Li2NiO2, (0001) thin film, thickness ≈ 10 Å, Ag substituted for the outermost Li by LDA+U → highest spin moment of any atom 1.689 Bohr magnetons